According to r2SCAN+rVV10, Y2GaS [Cmcm, orthorhombic] has a magnetic moment per atom of 0.00 μB per atom.
At the Boltzmann equation in r2SCAN level, wurtzite-stannite Cu2CdGeS4 [Pmn2_1, orthorhombic] shows a proportion of κ_L due to wave-like phonon tunnelling at 300 K (Boltzmann equation, r2SCAN) of 2.77 %, a lattice thermal conductivity anisotropy ratio κ_max/κ_min at 300 K (BTE, r2SCAN) of 1.29, a lowest directional κ_L at 300 K (r2SCAN) of 3.78 W/(m·K), a mean ratio of phonon line width to phonon frequency at 300 K (DFT-BTE, r2SCAN) of 2.71 % and an average lattice thermal conductivity at 300 K from the Boltzmann transport equation with r2SCAN of 4.46 W/(m·K).
At the r²SCAN level, DyTiSi [P4/nmm] (remark: 4f levels left out) shows a theoretical E_g of 0.00 eV.
According to r²SCAN, Sr2GeS4(010) [Ama2, orthorhombic] has a surface energy per unit area of 0.51 J/m2.
At the r²SCAN level, HfZr3O [P-1, triclinic] shows a rigidity modulus of 66 GPa and a Young's modulus E of 170 GPa.
According to r²SCAN, Zr3AuO [Cmcm] has a phonon MFP at 50% of cumulative κ_L at 300 K from the Boltzmann transport equation with r2SCAN of 40.5 nm, a proportion of heat-carrying phonon scattering due to four-phonon interactions in an r2SCAN BTE calculation at 300 K of 5.2 % and a r2SCAN gain in phonon thermal conductivity at 300 K with all elements monoisotopic of 1.11 %.
According to Meep, on r2SCAN with the gap of HSE06, rhombohedral Al4C3 [R-3m] has a polarization contrast ratio of the wire grid at a wavelength of 193 nm of 29.6 dB and a wire grid polariser transmission at 193 nm of 29 %.
At the r²SCAN level, Ag3BiTe3 [R-3, rhombohedral] shows a mean atomic volume of 28.7 Å³ per atom.
According to r²SCAN, CuGa5S8 [P-42m, tetragonal] has a lattice thermal conductivity along the a axis at 300 K from the Boltzmann transport equation with r2SCAN of 10.58 W/(m·K), a r2SCAN lattice thermal conductivity κ_L in the b direction at 300 K from the phonon Boltzmann equation of 10.58 W/(m·K), a κ_L along c at 300 K (r2SCAN-BTE) of 7.35 W/(m·K), a phonon MFP at 50% of cumulative κ_L at 300 K from the Boltzmann transport equation with r2SCAN of 139.3 nm, a κ_L (avg., isotopically pure, 300 K, r2SCAN-BTE) of 9.63 W/(m·K) and a proportion of heat-carrying phonon scattering due to four-phonon interactions in an r2SCAN BTE calculation at 300 K of 9.6 %.
According to Meep, on r2SCAN+U with the gap of HSE06, Rb5GdMo4O16 [P2/m, monoclinic] has a wire grid polarizer contrast ratio at 193 nm of 37.7 dB and a WGP transmission T (λ = 193 nm) of 26 %.
According to r²SCAN, IrPtB(100) [Fdd2, orthorhombic] has an electron work function of 5.35 eV.
At the r²SCAN level, Y2Fe2Co15 [R-3m, rhombohedral] shows a density of 8.08 g/cc, a ΔE vs. competing phases of 18 meV atom⁻¹, an atomisation energy per atom of 4.75 eV/atom and a density of states at the Fermi level of 0.66 per eV per atom.
At the r²SCAN level, Ba4PdO6 [R-3c, rhombohedral] shows a lattice thermal conductivity along the a axis at 300 K from the Boltzmann transport equation with r2SCAN of 2.66 W/(m·K), a r2SCAN lattice thermal conductivity κ_L in the b direction at 300 K from the phonon Boltzmann equation of 2.66 W/(m·K), a κ_L along c at 300 K (r2SCAN-BTE) of 3.27 W/(m·K), a phonon MFP at 50% of cumulative κ_L at 300 K from the Boltzmann transport equation with r2SCAN of 20.9 nm, a κ_L (avg., isotopically pure, 300 K, r2SCAN-BTE) of 2.88 W/(m·K) and a proportion of heat-carrying phonon scattering due to four-phonon interactions in an r2SCAN BTE calculation at 300 K of 4.9 %.
At the r²SCAN level, Li5Mg2Ag5 [C2/m, monoclinic] shows a magnetic moment per atom of 0.00 μB per atom.
According to r²SCAN, ZrGe2O6 [Pbcn, orthorhombic] has a ΔH_f of -2.44 eV/atom.
According to r2SCAN, with independent particles, Tb2MgGe3 [Pnma, orthorhombic] has a k_film(193 nm) of 2.26 and an index of refraction of the film at 193 nm of 1.28.
At the r²SCAN level, Hf3Si2 [P4/mbm, tetragonal] (element: Hf) shows a mean screening shift of the Hf 4f7/2 core level of 0.09 eV.
At the r²SCAN level, Gd4AsSe3 [R-3m, rhombohedral] shows a density of 7.83 g/cc, a ΔE vs. competing phases of 8 meV atom⁻¹, an atomisation energy per atom of 5.31 eV/atom and a density of states at the Fermi level of 0.51 per eV per atom.
At the Boltzmann equation in r2SCAN level, LiSbO3 [R3c, rhombohedral] shows a proportion of κ_L due to wave-like phonon tunnelling at 300 K (Boltzmann equation, r2SCAN) of 2.06 %, a lattice thermal conductivity anisotropy ratio κ_max/κ_min at 300 K (BTE, r2SCAN) of 1.43, a lowest directional κ_L at 300 K (r2SCAN) of 15.6 W/(m·K), a mean ratio of phonon line width to phonon frequency at 300 K (DFT-BTE, r2SCAN) of 1.16 % and an average lattice thermal conductivity at 300 K from the Boltzmann transport equation with r2SCAN of 17.88 W/(m·K).
At the time-dependent r2SCAN level, orthorhombic Np shows a position of the main maximum of −Im(1/ε) in TD-DFT of 35.5 eV.
According to r2SCAN+rVV10, BeZnGe2As4 [I-42m, tetragonal] (temperature: 750) has a proportion of heat-carrying phonon scattering due to four-phonon interactions in an r2SCAN BTE calculation at 750 K of 18.3 % and a phonon MFP at 50% of cumulative κ_L at 750 K from the Boltzmann transport equation with r2SCAN of 89.2 nm.
At the r2SCAN+rVV10 level, MgRh6GeAs3 [P-6m2, hexagonal] shows a rigidity modulus of 63 GPa and a Young's modulus E of 171 GPa.
At the r2SCAN with the gap of G0W0@r2SCAN, with independent particles level, trirutile MgSb2O6 (gap: G0W0) shows a max. principal optical refractive index extrapolated to zero photon energy of 1.90 and a single-oscillator energy E_0 of 11.2 eV.
In the lab, MgSiO3 (enstatite, Pbca) shows a band gap of 8.8 eV (300 K, normal-incidence specular reflectance). At the HSE level, high-temperature clinoenstatite (MgSiO3) [C2/c, monoclinic] shows a theoretical lowest direct bandgap of 6.78 eV.
At the HSE level, CdMnAl4Se8 [P-4, tetragonal] shows a theoretical lowest direct bandgap of 3.25 eV and a theoretical E_g^SOC of 3.15 eV.
According to G0W0@r2SCAN, hexagonal Laves phase MoBe2 has a τ_e at 2 eV (G₀W₀) of 12.6 fs, a hot-electron inelastic mean free path at 2 eV calculated with G0W0 of 5.9 nm, a hot-electron inelastic mean free path at 5 eV calculated with G0W0 of 1.2 nm, a τ_h at 2 eV (G₀W₀) of 8.6 fs and a hole λ_inel (2 eV, G₀W₀) of 2.3 nm.
According to r2SCAN+rVV10, Y4P3S [I4/mmm, tetragonal] has a transparency bandwidth above the lowest plasmon energy of 0.28 eV, a width of the spectral range with hyperbolic behavior of 0.00 eV, a chroma C* of 4, a color coordinate L* of 61, a CIELAB red–green component of -2 and a CIE 1976 colour parameter b* of -3.
According to r²SCAN, Ac6IrO12 [R-3] has a ΔH_f of -3.06 eV/atom.
According to r²SCAN, ZrZnAl2 [P4/mmm, tetragonal] has a mean atomic volume of 16.7 Å³ per atom.
According to derived from first-order quasi-harmonic phonons in HSE06 (with r2SCAN's k-mesh correction), LiBC [P6_3/mmc, hexagonal] has a relaxation strength for thermoelastic damping at 300 K from HSE06 of 10.33 parts per thousand.
According to r2SCAN with the coupling to phonons, Sc5Ge3 [P6_3/mcm, hexagonal] has a r2SCAN electronic specific heat coefficient γ, including any spin-orbit correction of 13.24 mJ/(mol K²).
According to r²SCAN, SrCu5P3 [Cmcm] has a ΔH_f of -0.42 eV/atom.